- Zr3O in P6_322, at 20 gigapascals: HSE06 computed band gap 0.00 eV
- CsRb3P2I10 in Pmm2: DD-PBE0 computed smallest direct gap 3.258 eV
- YSb2O4Cl in P4/mmm: MACE-MPA-0 (machine-learned potential) bulk modulus 81 GPa
- Cd2Al3GaSe8 in C2: r²SCAN energy of formation -0.92 eV/atom
- AuCu2Al in P4/mmm: r2SCAN+rVV10 density of states within about 0.2 eV of the Fermi level 0.286 states/eV per atom, mean Fermi velocity 11.39 10⁵ m/s
- Cd4HgZnTe6 in P3m1, +2% strain applied along the [0001] axis: PET-OMat-S (machine-learned potential) volume 35.7 Å³/atom
- Cs2UO2I4 in C2/m: PBEsol (remark: doubtful) mean distance to the nearest neighbour 2.722 Å, β of the conventional cell 103.7 °
- CH3F2NOS in P-1, (100) biaxial strain, ε = +2%: HSE06+D3 computed band gap 6.95 eV
- Y4CoIrPd in P2/m: PBEsol elastic Debye temperature 255.7 K
- BAl5N5Sb in P3m1: mBEEF density of states within about 0.4 eV of the Fermi level 0.109 states/eV per atom
- La4PTe2Se in P2/m: HSE06 computed band gap 0.00 eV
- InSnSb in R3m: LAK density of states within about 0.2 eV of the Fermi level 0.403 states/eV per atom
- AlB2As3 in P6_3mc: sX-LDA onset of strong absorption (10 per μm) 3.030 eV, reflectance at 589 nm 30.09 %, refractive index at 589 nm 3.429, extinction coefficient at 589 nm 0.060, refractive index at 193 nm 2.006, extinction coefficient at 193 nm 3.252
- C34H44 in P-1, at 4.5 gigapascals: rVV10 (remark: doubtful) hole mass (harmonic mean over directions) 3.195 m_e
- CrPO4 in Cmcm, at 15 gigapascals: r2SCAN0 computed band gap 5.29 eV
- Ga2SeS in Cm, -1% uniaxial strain along [100]: HSE06+D3 volume 24.9 Å³/atom
- Ca4S3 in R-3m: PET-OMat-S (machine-learned potential) shear modulus (Hill average) 27.55 GPa, Young's modulus (Hill average) 67.55 GPa, elastic constant C11 81.21 GPa, elastic constant C12 22.77 GPa, elastic constant C13 20.71 GPa, elastic constant C33 79.14 GPa
- LiLuNiSi in F-43m, keeping the LiScNiSi lattice: TASK net moment 0.00 μB/atom
- VWTa2C4 in R-3m: SCAN (remark: doubtful: it includes the strain energy of another functional's geometry) energy of formation -0.35 eV/atom
- VCd12 in Im-3: MACE-MPA-0 (machine-learned potential) energy of formation 0.08 eV/atom
- MgZn3STe3 in R3m: LDA volume 26.6 Å³/atom
- delafossite LaCuO2 in R-3m, (11-20) biaxial strain, ε = -3%: r2SCAN0 computed band gap 4.55 eV
- K5PtAgO2 in P4/mmm: HSE06 computed band gap 0.70 eV
- Ba6Re2N6O in R-3, +1.6% biaxial strain parallel to (0001), zero out-of-plane strain: PBEsol density of states within about 0.4 eV of the Fermi level 0.512 states/eV per atom, spin polarisation near the Fermi level -4.38 %, largest spin moment on one atom 0.026 μB, mean in-plane stress, positive in tension 2.380 GPa